Formula, Case, Theory, Remark, Result
MoO(PhEt) adsorbed on Mo(321), PhEt: ethylbenzene, rev-vdW-DF2, -, "net QTAIM charge on the adsorbate -1.90 e; adsorbate-induced work function change, one adsorbate per 1.67 nm² -0.42 eV; highest harmonic wavenumber of the adsorbate 3075 1/cm"
Ru(10-11) with adsorbed cyclo-CH2CH2CHCHCH, -, rev-vdW-DF2, -, "net QTAIM charge on the adsorbate -0.37 e; adsorbate-induced work function change, one adsorbate per 0.93 nm² -1.04 eV; highest harmonic wavenumber of the adsorbate 3055 1/cm"
"SiH3(NiPr2) precursor or reactant on a dried a-SiO2 film surface with strained, exposed Si and 1.4 free OH/nm²", associative (non-dissociative) adsorption at 0.69 nm⁻², r²SCAN+rVV10, "one small patch, and a learned potential made the glass; the surface is metastable, as it has a lower form; at best metastable, as a reacted form is lower in r2SCAN+rVV10", net atoms-in-molecules (Bader) charge on the adsorbate 0.08 e; VL shift upon adsorption -0.94 eV